DFT results

Within HSE06+D3, MoW₃S₁₂ (P4, #75) (remark: doubtful: the cell and its end members may not have kept one structure) is found to have a mixing enthalpy with respect to P4/ncc WS₃ and P4/ncc MoS₃ of -1.253 meV atom⁻¹.